1T-VTe2 (P-3m1), -4.5% biaxial strain in the (0001) plane, other dimensions held by LDA (remark: doubtful) -> strain energy per atom 50.68 meV per atom, mean in-plane normal stress in the tension-positive convention -8.504 GPa
Cu₂CdGeS₂Se₂ (Fmm2), -3.6% biaxial strain in the (001) plane by SCAN+rVV10 -> strain energy per atom 16.31 meV per atom, mean in-plane normal stress in the tension-positive convention -3.264 GPa